DFT results

CsNaCa6Si2As2(001) surface (P2/m, No. 10)
functional: DFT (r2SCAN)
specific surface energy: 0.1 J/m2

Ti3Si2 (titanium silicide) (P6_322, No. 182), N interstitial (N(i))
functional: DFT (r2SCAN)
N–host binding energy for a single guest atom: 4.14 eV
ΔV_rel(N_i): -2.2 Å3
N-induced change in net cell magnetic moment (one atom added): -0.79 μ_B

Tl15Sr16AuBr32Cl16 (P2, No. 3)
functional: r2SCAN+rVV10
net magnetization: 0.0 μ_B/atom

KIr2O4 (Pmmn), (010) surface, slab: large
functional: RPBE
E_ads(O) from RPBE: 3.01 eV

BaCaTi2O6 (Pmc21)
functional: DFT (r2SCAN)
mass density: 5.01 g/cm3
energy relative to competing phases: 32 meV/atom
cohesive energy: 6.45 eV per atom

Ba3Nb6Si4O26 (P31m, No. 157)
functional: hybrid DFT (HSE06)
theoretical energy gap: 4.3 eV

Al5C3N (P6_3/mmc, No. 194), neutral N vacancy defect (Vac(N)), N-rich
functional: DFT (r2SCAN)
formation enthalpy: 5.0 eV

PaZrC2 (protactinium zirconium carbide) (R-3m, No. 166)
functional: DFT (r2SCAN)
net magnetization: 0.0 μ_B/atom